Computed values

With DFT-LDA, we obtain for Ru5NiAl6 (Cmmm) (remark: doubtful: it includes the strain energy of another functional's geometry) a formation energy of -0.67 eV atom⁻¹. Calculations on Ge6H14O5 (C2) (at 3 GPa) with optB88-vdW yield a computed band gap Eg of 3.45 eV. With r²SCAN+D3(BJ), we obtain for orthorhombic Y2TaN3O (Immm) (at 10 GPa) a V/N of 12.9 A^3/atom. Calculations on monoclinic HfZrTiN3 (P21/m) with DFT-LDA yield a DOS within ~0.4 eV of EF of 0.354 states/eV per atom.